TlOsO3 [R-3, #148] by r2SCAN+rVV10 -> effective hole mass parallel to the ab plane 1.3 mₑ, hole eff. mass (c direction) 9.1 mₑ